DFT results

Formula, Space group, Case, Method, Result
CeSnN, P4/nmm, -, DFT (r2SCAN), formation energy -1.13 eV/atom
TiMoSn, Pnma, element: Sn, "a learned potential, harmonic, on a structure that the potential relaxed and DFT didn't", "lowest zone-center optical phonon frequency (MLIP, imaginary shown as negative) 74 cm⁻¹; highest zone-centre mode wavenumber from an ML force field neglecting LO/TO splitting 289 cm⁻¹; lowest phonon frequency at cell-doubling wavevectors from a machine-learning potential (negative if imaginary) 44 cm⁻¹; wavenumber of the largest imaginary mode from a machine-learned force field (written as negative, 0 if absent) 0 cm⁻¹; phonon ω_max (MLIP) 290 cm⁻¹; average vibrational frequency calculated with a machine-learned force field 179 cm⁻¹"
VMoRuGa, F-43m, -, DFT-PBEsol, magnetization M 0.00 μB/atom
AlGeTe3, P-3m1, -, r2SCAN+D4, mass density 5.23 g/cm^3; formation energy ΔEcp relative to the most competing phases 116 meV per atom; Fermi-level density of states 0.36 per eV per atom
MgPd2Sn2, P-3m1, "wavelength: 633, thickness: 10", DFT-PBEsol, CIELAB a* − b* -6
Pb4GeS5, P1, -, hybrid DFT (HSE06), calculated smallest valence-to-conduction band separation at the same k-point 1.22 eV; mass density 6.72 g/cm^3; formation energy ΔEcp relative to the most competing phases 48 meV per atom
BaAg6O8Cl, Fm-3m, -, DFT (r2SCAN), calculated band gap Eg 0.00 eV
Y3GaN, Pm-3m, -, PBEsol with the coupling to phonons, γ 5.20 mJ/(mol K²)
KAgMgTe2, I-4m2, -, r2SCAN+rVV10, LTC in the direction of easiest heat flow at 300 K from the phonon Boltzmann equation at the r2SCAN level 0.85 W/(m K)
Cs2MgHgBr6, Fm-3m, -, r2SCAN+rVV10, formation energy -1.51 eV/atom
Ca2Rh3Sb, R-3m, -, linear response in PBEsol, electron-phonon coupling constant 0.38
KNbN2, I-42d, -, a fit to the RPA's screening (on r2SCAN's bands), reciprocal screening length 1.25 Å⁻¹